Calculations on an O vacancy with added 2 F near the interface of monoclinic HfO2(001) on amorphous SiO2 (0.2 Å into the monoclinic HfO2 from interface 1) with TASK (remark: one site in one model; includes a wider rearrangement of the stack; the same calculation in HSE06 missed its lab check) yield a (0/-2) charge transition level above the VBM of monoclinic HfO2 of 5.20 eV.